LaRuGe3 [I4mm] was studied in r²SCAN, where its heat of formation equals -0.66 eV per atom.

Within r2SCAN+U, Cu11Nb6O26 [P-1] is found to have a heat of formation of -1.80 eV per atom.

Within r²SCAN, Ag4ZnIn [C2/m] is found to have a heat of formation of -0.02 eV per atom.

Within r²SCAN, Hf2PSe2 [R-3m] is found to have a heat of formation of -1.50 eV per atom.